With hybrid DFT (HSE06), we obtain for rhombohedral ordered Hg0.4Zn0.6Te (R3m) a ΔEf of -0.5 eV per atom.
Calculations on tetragonal InSnAs (I4mm) with DFT (PBEsol) yield a ΔEf of 0.0 eV per atom.